Computed values

Within ωB97M-V//ωB97X-D3(BJ), gaseous AsMe2 (name: dimethylarsenic) is found to have an energy change of the cation on relaxation from the neutral geometry of -0.10 eV and an anion energy change on optimisation from the neutral molecule's geometry of -0.06 eV.
Within ωB97M-V//ωB97X-D3(BJ), gaseous GeCl2(PMe3) (name: dichloro(trimethylphosphine)germanium) is found to have an energy change of the cation on relaxation from the neutral geometry of -0.59 eV.
Within ωB97M-V//ωB97X-D3(BJ), gaseous SiMe3(iBu) (name: isobutyltrimethylsilane) is found to have an energy change of the cation on relaxation from the neutral geometry of -0.98 eV.
gaseous Mg(SiH3)Cl (name: chloro(silyl)magnesium) was studied in ωB97M-V//ωB97X-D3(BJ), where its energy change of the cation on relaxation from the neutral geometry equals -0.66 eV and its anion energy change on optimisation from the neutral molecule's geometry equals -0.60 eV.